{"compound": "shorted SrRuO₃(001)/BaTiO₃(001)/SrRuO₃(001) MFM stack (tetragonal P4mm ferroelectric, SrO electrode termination)", "system": "17 cation planes thick, ending in TiO2, cubic perovskite SrRuO3 strained to fit the film, abrupt single-domain model, with Zr in place of all the outermost cations at its top interface", "method": "LDA on r²SCAN+rVV10 geometries", "remark": "not checked against measurements; a band edge is near the Fermi level in r2SCAN+rVV10, so carriers may spill into the film; such voltages were far off in lab checks, mostly with the wrong sign", "built-in potential Vbi (n-type Schottky barrier at the top electrode minus that at the bottom, at D = 0) [V]": 0.01}
{"compound": "short-circuited Al(111)/wurtzite Al₀.₆₇Sc₀.₃₃N(0001)/Al(111) capacitor", "system": "8 cation planes thick, ordered alloy with zigzag chains of the rarer cation, fcc Al strained to fit the film, abrupt single-domain model, with 2/3 N added for each outermost cation at its top interface", "method": "PBEsol on r²SCAN+rVV10 geometries", "remark": "not checked against measurements; an electrode reconstructed; such voltages were far off in lab checks, mostly with the wrong sign", "built-in potential Vbi (n-type Schottky barrier at the top electrode minus that at the bottom, at D = 0) [V]": -0.03}
{"compound": "short-circuited Pt(111)/wurtzite Al₀.₆₇Sc₀.₃₃N(0001)/Pt(111) capacitor", "system": "8 cation planes thick, ordered alloy with zigzag chains of the rarer cation, fcc Pt strained to fit the film, abrupt single-domain model, with 1/3 N removed and 1/3 O added for each outermost cation at its top interface", "method": "RPBE on r²SCAN+rVV10 geometries", "remark": "not checked against measurements; such voltages were far off in lab checks, mostly with the wrong sign", "built-in potential Vbi (n-type Schottky barrier at the top electrode minus that at the bottom, at D = 0) [V]": -0.24}
{"compound": "ferroelectric Pca2_1 Hf₀.₅Zr₀.₅O₂(001) film sandwiched between Mo(110) electrodes under short-circuit conditions", "system": "8 cation planes thick, ordered alloy, bcc Mo strained to fit the film, single domain, polarization counted from cubic fluorite, with Si in place of all the outermost cations at its top interface", "method": "RPBE on r²SCAN+rVV10 geometries", "remark": "not checked against measurements; an interface reacted; such voltages were far off in lab checks, mostly with the wrong sign", "built-in potential Vbi (n-type Schottky barrier at the top electrode minus that at the bottom, at D = 0) [V]": -0.31}
{"compound": "ferroelectric Pca2_1 Hf₀.₅Zr₀.₅O₂(111) film sandwiched between Ru(0001) electrodes under short-circuit conditions", "system": "6 cation planes thick, ordered alloy, hcp Ru strained to fit the film, abrupt single-domain model, polarization counted from cubic fluorite, with Al in place of all the outermost cations and 1/2 O removed for each outermost cation at its top interface", "method": "TASK on r²SCAN+rVV10 geometries", "remark": "not checked against measurements; such voltages were far off in lab checks, mostly with the wrong sign", "built-in potential Vbi (n-type Schottky barrier at the top electrode minus that at the bottom, at D = 0) [V]": -0.02}
{"compound": "ferroelectric Pca2_1 Hf₀.₅Zr₀.₅O₂(001) film sandwiched between W(110) electrodes under short-circuit conditions", "system": "8 cation planes thick, ordered alloy, bcc W strained to fit the film, abrupt single-domain model, polarization counted from cubic fluorite, with Y in place of all the outermost cations and 1/2 O removed for each outermost cation at its top interface", "method": "PBEsol on r²SCAN+rVV10 geometries", "remark": "not checked against measurements; such voltages were far off in lab checks, mostly with the wrong sign", "built-in potential Vbi (n-type Schottky barrier at the top electrode minus that at the bottom, at D = 0) [V]": 0.14}
{"compound": "tetragonal (P4mm) PbTiO₃(001) sandwiched between short-circuited Pt(001) electrodes", "system": "17 cation planes thick, ending in TiO2, fcc Pt strained to fit the film, abrupt single-domain model, with Nb in place of all the outermost cations at its top interface", "method": "TASK on r²SCAN+rVV10 geometries", "remark": "not checked against measurements; such voltages were far off in lab checks, mostly with the wrong sign", "built-in potential Vbi (n-type Schottky barrier at the top electrode minus that at the bottom, at D = 0) [V]": -0.18}
{"compound": "a shorted capacitor of wurtzite Al0.67Sc0.33N (0001) between Mo(110) electrodes", "system": "8 cation planes thick, ordered alloy with zigzag chains of the rarer cation, bcc Mo strained to fit the film, abrupt single-domain model, with 2/3 N added for each outermost cation at its top interface", "method": "TASK on r²SCAN+rVV10 geometries", "remark": "not checked against measurements; an electrode reconstructed; such voltages were far off in lab checks, mostly with the wrong sign", "built-in potential Vbi (n-type Schottky barrier at the top electrode minus that at the bottom, at D = 0) [V]": 0.55}
{"compound": "TiN/o-Hf₀.₅Zr₀.₅O₂/TiN stack in short circuit ((001)-oriented Pca2_1 film, Ti-terminated (111) electrodes)", "system": "8 cation planes thick, ordered alloy, rock-salt TiN strained to fit the film, abrupt single-domain model, polarization counted from cubic fluorite, with Ti in place of all the outermost cations at its top interface", "method": "RPBE on r²SCAN+rVV10 geometries", "remark": "not checked against measurements; sensitive to spin; such voltages were far off in lab checks, mostly with the wrong sign", "built-in potential Vbi (n-type Schottky barrier at the top electrode minus that at the bottom, at D = 0) [V]": 0.31}
{"compound": "a shorted capacitor of tetragonal (P4mm) BaTiO3 (001) between Ru-ended RuAl(001) electrodes", "system": "16 cation planes thick, ending in TiO2 below and BaO above, CsCl-type RuAl strained to fit the film, abrupt single-domain model", "method": "TASK on r²SCAN+rVV10 geometries", "remark": "not checked against measurements; the electrode is strained by up to 5.9%; carriers spilled into the film in r2SCAN+rVV10, so barriers and fields reflect a pinned band edge, not the interface; such voltages were far off in lab checks, mostly with the wrong sign", "built-in potential Vbi (n-type Schottky barrier at the top electrode minus that at the bottom, at D = 0) [V]": -0.57}
{"compound": "short-circuited TiC(001)/BaTiO₃(001)/TiC(001) heterostructure with BaTiO₃ in the tetragonal P4mm phase", "system": "16 cation planes thick, ending in TiO2 below and BaO above, rock-salt TiC strained to fit the film, abrupt single-domain model", "method": "RPBE on r²SCAN+rVV10 geometries", "remark": "not checked against measurements; the electrode is strained by up to 8.2%; a band edge may be pinned at the Fermi level; sensitive to the k-mesh; carriers spilled into the film in r2SCAN+rVV10, so barriers and fields reflect a pinned band edge, not the interface; such voltages were far off in lab checks, mostly with the wrong sign", "built-in potential Vbi (n-type Schottky barrier at the top electrode minus that at the bottom, at D = 0) [V]": -0.23}
{"compound": "a shorted capacitor of polar (Pca21) Hf0.5Zr0.5O2 (001) between Si-ended CoSi2(001) electrodes", "system": "8 cation planes thick, ordered alloy, fluorite-type CoSi2 strained to fit the film, abrupt single-domain model, polarization counted from cubic fluorite, with 1 O removed for each outermost cation at its top interface", "method": "TASK on r²SCAN+rVV10 geometries", "remark": "not checked against measurements; the electrode is strained by up to 5.1%; such voltages were far off in lab checks, mostly with the wrong sign", "built-in potential Vbi (n-type Schottky barrier at the top electrode minus that at the bottom, at D = 0) [V]": -0.69}
{"compound": "a shorted capacitor of tetragonal (P4mm) PbTiO3 (001) between RuO2-ended SrRuO3(001) electrodes", "system": "17 cation planes thick, ending in PbO, cubic perovskite SrRuO3 strained to fit the film, abrupt single-domain model, with Ba in place of all the outermost cations at its top interface", "method": "TASK on r²SCAN+rVV10 geometries", "remark": "not checked against measurements; carriers spilled into the film in r2SCAN+rVV10, so barriers and fields reflect a pinned band edge, not the interface; sensitive to spin; a band edge is near the Fermi level in r2SCAN+rVV10, so carriers may spill into the film; such voltages were far off in lab checks, mostly with the wrong sign", "built-in potential Vbi (n-type Schottky barrier at the top electrode minus that at the bottom, at D = 0) [V]": -0.13}
{"compound": "a shorted capacitor of tetragonal (P4mm) PbTiO3 (001) between Ir-ended IrAl(001) electrodes", "system": "16 cation planes thick, ending in TiO2 below and PbO above, CsCl-type IrAl strained to fit the film, abrupt single-domain model", "method": "r²SCAN+rVV10", "remark": "not checked against measurements; the electrode is strained by up to 8.3%; carriers spilled into the film in r2SCAN+rVV10, so barriers and fields reflect a pinned band edge, not the interface; such voltages were far off in lab checks, mostly with the wrong sign", "built-in potential Vbi (n-type Schottky barrier at the top electrode minus that at the bottom, at D = 0) [V]": 0.47}
{"compound": "PbTiO₃(001) thin-film capacitor (polar tetragonal P4mm phase) with Rh-terminated RhAl(001) electrodes at zero bias (short circuit)", "system": "16 cation planes thick, ending in TiO2 below and PbO above, CsCl-type RhAl strained to fit the film, abrupt single-domain model", "method": "LDA on r²SCAN+rVV10 geometries", "remark": "not checked against measurements; the electrode is strained by up to 7.8%; carriers spilled into the film in r2SCAN+rVV10, so barriers and fields reflect a pinned band edge, not the interface; such voltages were far off in lab checks, mostly with the wrong sign", "built-in potential Vbi (n-type Schottky barrier at the top electrode minus that at the bottom, at D = 0) [V]": 0.44}